Calculated properties

According to r²SCAN, an In atom (neighbours O at 2.07, 2.12, 2.15, 2.22, 2.26 and 2.52 Å; nearest metal Zn at 3.12 Å) in amorphous In-Ga-Zn oxide (In:Ga:Zn = 1:1:2) (defect-free, quenched sample 8) (remark: not checked against measurements; a learned potential made the glass) has an initial-state In 1s binding-energy shift (relative to its element's mean in the defect-free film) of -0.04 eV.
At the HSE level, an iridium dopant on a titanium site in tetragonal strontium titanium oxide (charge +2, spin 3/2, about C1 symmetry, nucleus: O with 1 Ir at 1.92 Å, 1 Ti at 2.06 Å and 2 Sr at 2.69 to 2.72 Å, 1.92 Å from the atom with the most spin) (remark: some of the distortion may be the host's own) shows a net p spin on the atom (in its PAW sphere) of 0.138 electrons.
At the HSE level, a fluorine dopant on an oxygen site next to a magnesium dopant on a hafnium site in ferroelectric orthorhombic hafnium dioxide (most stable configuration of each charge state) (remark: not checked against measurements) shows a change in formation energy at a hydrostatic volume change of -1.5% (charge -1, Fermi level at the valence band top) of 16 meV, a change in formation energy at a hydrostatic volume change of +1.5% (charge -1, Fermi level at the valence band top) of -24 meV, a change in formation energy at -2% biaxial strain in the (001) plane (charge -1, Fermi level at the valence band top) of -91 meV, a change in formation energy at +2% biaxial strain in the (001) plane (charge -1, Fermi level at the valence band top) of -10 meV, a change in formation energy at -1% strain under uniaxial stress along [100] (charge -1, Fermi level at the valence band top) of -21 meV and a change in formation energy at +1% strain under uniaxial stress along [100] (charge -1, Fermi level at the valence band top) of 14 meV.
At the GGA-PBEsol level, an isolated Mg adatom on Cu(111) (remark: the same calculation in r2SCAN+rVV10 missed its lab check on metal adatoms) shows an adsorption energy from the free atom (negative if bound) of -1.951 eV.
At the RPBE on r2SCAN+rVV10 geometries level, a shorted capacitor of polar (Pca21) Hf0.5Zr0.5O2 (111) between Ru(0001) electrodes (6 cation planes thick, ordered alloy, hcp Ru strained to fit the film, abrupt single-domain model, polarization counted from cubic fluorite, with Ta in place of the metal of the electrode's first plane at its top interface, polarized toward the top interface) (remark: not checked against measurements; the film became distorted at an interface) shows an out-of-plane electric field in the film (negative if it opposes the polarization) of -3.3 MV/cm.
According to r2SCAN ΔSCF, a Zn atom (with a share of the trapped electrons; neighbours O at 1.86, 1.92 and 1.93 Å; nearest metal Zn at 2.81 Å; 3.41 Å from the defect) at an O vacancy (charge 0; the missing O was bonded to 4 Zn; nearest metals Zn at 1.6 Å, Zn at 1.7 Å, Zn at 1.8 Å, Zn at 2.0 Å and Zn at 3.4 Å) in amorphous indium-zinc oxide (1:5 In:Zn) (remark: not checked against measurements; a learned potential made the glass) has a core-level Zn 2p binding-energy shift (relative to its element's mean in the defect-free film) of 0.54 eV.
According to r2SCAN+rVV10 on rescaled rev-vdW-DF2 geometries, the CoSi(100) slab with one Ir atom substituted at the Si site 3.0 Å below its Co/Si-terminated surface (remark: the same calculation in rev-vdW-DF2 missed its lab check on pure metals; the slab may have a lower magnetic state) has a segregation energy (from the like site 4.4 Å deep, negative if this site is favored) of -0.10 eV.
According to PBEsol ΔSCF on r2SCAN+rVV10 geometries, an O atom (in C4H10O3P; bonded to P, and to 2 Mo of the surface) of reacted BuPO3H2 (split into C4H10O3P (on Mo) and H (on O)) on Mo(110) with one threefold-site O atom per two top-layer Mo atoms (2×1 periodicity) (0.55 nm⁻² coverage) (remark: not checked against measurements; other products may be lower) has a core-level O 1s binding-energy shift (relative to O bonded to P in gaseous BuPO3H2, after adding the adsorbate-free surface's work function) of 0.22 eV.
According to GGA-PBEsol, the band of the symmetric Hf-O stretch of O bonded to Hf and Si (mixed with the Si-O stretch of O bonded to Hf and Si; one mode per cell) at the reacting site after the step O-H* + O-HfCl3* → (O)2HfCl2* + HCl (earlier: HfCl4 binds at O-H and loses Cl as HCl) on Si(100)-2×1 saturated with one OH and one H per dimer (OH groups aligned on one side of the row) (cell area 1.2 nm²) (remark: not checked against measurements; the product may have lower forms) has an infrared intensity (per cell, field normal to the surface) of 0.1 km/mol.
At the HSE level, a carbon dopant on a nitrogen site next to a silicon dopant on a boron site in hexagonal boron nitride (at the measured lattice, charge +1, spin 1/2, about Cs symmetry, nucleus: B with 2 N at 1.43 to 1.44 Å and 1 C at 1.51 Å, 1.51 Å from the atom with the most spin, mean of 2 alike) (remark: in a test radical the isotropic part was over 25% off the all-electron value) shows a principal ¹¹B hyperfine value (smallest in size) of -15.6 MHz, a principal ¹¹B hyperfine value (middle in size) of -21.3 MHz, a principal ¹¹B hyperfine value (largest in size) of -23.8 MHz and a core-polarization part of the isotropic ¹¹B hyperfine coupling of 0.06 MHz.
At the DLPNO-CCSD(T)/CBS//B3LYP-D4 plus ωB97M-V/SMD solvation level, Si-Si scission by OH⁻(aq) (Si model cluster: SiH(SiH₃)₂-SiH₃) (1 M etchant, no further explicit water, associative path) (remark: this method missed its lab check; with so few waters the separated reactants lie too high, so the etchant seems too reactive) shows a Gibbs energy of the reactant complex relative to the separated reactants (25 °C) of 18.3 kJ/mol, a Gibbs energy of the first transition state relative to the separated reactants (Si-O forms, 25 °C) of 35.1 kJ/mol, a Gibbs energy of the first intermediate relative to the separated reactants (adduct, 25 °C) of -10.2 kJ/mol, a Gibbs energy of the second transition state relative to the separated reactants (Si-Si breaks, 25 °C) of 14.9 kJ/mol, a Gibbs energy of the second intermediate relative to the separated reactants (with the bond broken and a new group on the center, 25 °C) of -3.2 kJ/mol and a Gibbs energy of the third transition state relative to the separated reactants (H transfer, 25 °C) of 4.7 kJ/mol.
According to r2SCAN ΔSCF on r2SCAN+rVV10 geometries, an N atom (in C6H18N3Zr; bonded to 2 C and Zr; accepting an H bond from O; one of 3 alike) of the adsorbed product of the step O-H* + Zr(NMe2)4 → O-Zr(NMe2)3* + HNMe2 on hydroxylated hexagonal La2O3(0001), with 10.0 OH per nm² (coverage 0.83 per nm²) (remark: its lab check passed, but had no case like this; one of several forms of this termination; the surface is metastable, as it has a lower form; the product may have lower forms; a little less sure, as it converged slowly) has a core-level N 1s binding energy (from the vacuum level of the adsorbate-free surface, calibrated to one measured line) of 400.93 eV.
At the GGA-PBEsol level, AlN in the flat-layer P6_3/mmc-type hexagonal structure (planarity imposed), with Zn on 16.7% and Zr on 16.7% of cation sites (-1% biaxial strain relative to the wurtzite phase's (0001) plane, one Al₃₂Zn₈Zr₈N₄₈ SQS cell) (remark: not checked against measurements) shows an energy relative to the wurtzite film of 339.5 meV per formula unit.
According to r²SCAN, an arsenic dopant on a nitrogen site next to a beryllium dopant on a gallium site in wurtzite gallium mononitride (charge state +1) (remark: such values missed their lab check, which had only other elements) has an initial-state Ga 2p binding-energy shift from the perfect crystal (one atom 2.9 Å from the defect's centre) of 0.87 eV, an initial-state Ga 2p binding-energy shift from the perfect crystal (one atom 3.0 Å from the defect's centre) of 0.52 eV, an initial-state Ga 2p binding-energy shift from the perfect crystal (one atom 3.1 Å from the defect's centre) of 0.50 eV, an initial-state Ga 2p binding-energy shift from the perfect crystal (one atom 3.2 Å from the defect's centre) of 0.25 eV, an initial-state Ga 2p binding-energy shift from the perfect crystal (one atom 3.5 Å from the defect's centre) of 0.28 eV and an initial-state Ga 2p binding-energy shift from the perfect crystal (one atom 3.6 Å from the defect's centre) of 0.20 eV.
According to LAK with a full core hole on r2SCAN geometries, an O atom (neighbours In at 2.07 Å (which has 6 O), In at 2.16 Å (6 O), In at 2.23 Å (6 O), In at 2.41 Å (6 O)) in amorphous In-Ga-Zn oxide (In:Ga:Zn = 4:1:1) (defect-free, quenched sample 7, 1 eV broadening, energy scale calibrated to ZnO's measured peak) (remark: such values missed their lab check; a learned potential made the glass) has an onset of the O K-edge absorption (where the cross-section reaches 0.25 Mb) of 531.34 eV, a centroid of the O K-edge absorption (over 528 to 548 eV) of 538.35 eV, a peak energy of the O K-edge absorption (1st of 2 peaks) of 533.0 eV and a peak energy of the O K-edge absorption (2nd of 2 peaks) of 539.5 eV.
According to r²SCAN, V_O with added H near the a-La₂O₃/a-SiO₂ interface (distance from interface 1 into the amorphous La₂O₃: 6.1 Å) (remark: one site in one model; a nearby site is lower; a lower state of another sort isn't counted; a lower structure may be missing; the passivant doesn't stay bonded at the defect; binding against interstitial H probably comes from the glass's unlike sites, not an attraction; its depth differs with its charge; includes a wider rearrangement of the stack; not checked against measurements) has a binding energy (positive if bound) relative to interstitial H 5.5 Å into the amorphous La2O3 (Fermi level at mid-gap of amorphous La2O3) of 0.24 eV.